Computed values

formula	symmetry	case	functional	result
Sc2MnPd9	#123	neutral Mn antisite on the Pd site (site 1 of 4), 24-atom cell	DFT (r2SCAN)	density of states within about 0.4 eV of the Fermi level 0.535 states/eV per atom; spin polarisation near the Fermi level 2.53 %; net spin moment of the cell 14.13 μB; largest spin moment on one atom 4.265 μB
Cr3Se8	#148	-	DFT (r2SCAN)	density of states within about 0.4 eV of the Fermi level 0.106 states/eV per atom; spin polarisation near the Fermi level -36.88 %; largest spin moment on one atom 2.984 μB